First-principles data

NaLiZnO2 (P3m1, trigonal)
functional: r²SCAN
volume: 10.7 Å³/atom

La2RuON2 (Imm2, orthorhombic)
functional: GGA-PBE
volume: 15.3 Å³/atom